First-principles data

- Mo4Se6TeS [P1, #1]: r²SCAN+SOC (remark: doubtful: it includes the strain energy of another functional's geometry) energy relative to the composition-weighted average of Mo2Se3Te and Mo2Se3S in their P-1 forms 1.579 meV per atom